crystal	symmetry	system	method	remark	result
In2AlAs2Sb	P3m1	-	PET-OMAD-S (machine-learned potential)	-	compression modulus 51 GPa
MgSiP2	R-3m	(10-10) surface, 7.1 Å film	r²SCAN	doubtful: it includes the strain energy of another functional's geometry	E_surf 0.85 J/m^2